First-principles data

We ran r²SCAN with the coupling to phonons on WRu3 (space group P63/mmc, no. 194) and found that its r2SCAN Sommerfeld coefficient is 19.72 mJ/(mol K²).

When Sc3Ti5N8 (space group R-3m, no. 166) is calculated with r²SCAN with the coupling to phonons, the r2SCAN Sommerfeld coefficient is 20.52 mJ/(mol K²).